harmonic transition-state theory on r2SCAN+rVV10//rev-vdW-DF2 run on HCOOH* decomposition to CHOH* and O* on the (321) face of molybdenum carrying 1.8 acetylacetonate groups per square nanometer, 1.67 nm² cell, acac: acetylacetonate (remark: the same calculation in rev-vdW-DF2 missed its lab check on clean surfaces' barriers; the layer has a lower arrangement that the search missed) finished: log₁₀ of the forward rate constant kf (s⁻¹) at 200 °C = 6.6, log₁₀ of the forward rate constant kf (s⁻¹) at 300 °C = 7.7, log₁₀ of the forward rate constant kf (s⁻¹) at 400 °C = 8.5, common logarithm of the rate constant of the back reaction in s⁻¹ per site, at 300 °C and unit coverages = -3.1
harmonic transition-state theory on rev-vdW-DF2 run on reaction Co(iPr-amd)2* → Co(CH3CH(CH3)NC(CH3)NC(CH3)CH3)(iPr-amd)* + H* on Co/Si-terminated CoSi(100) precovered with 14.1 Si per nm², 1.56 nm² cell, iPr-amd: N,N'-diisopropylacetamidinate (remark: this method missed its lab check on clean surfaces' barriers; the surface itself rearranges; DFT didn't follow the whole path; may be too fast, as any rise to the separated fragments isn't counted) finished: log₁₀ of the forward rate constant kf (s⁻¹) at 200 °C = -1.2, log₁₀ of the forward rate constant kf (s⁻¹) at 300 °C = 0.9, log₁₀ of the forward rate constant kf (s⁻¹) at 400 °C = 2.5, log10 of the reactive uptake coefficient per gas-surface collision at T = 300 °C = -0.4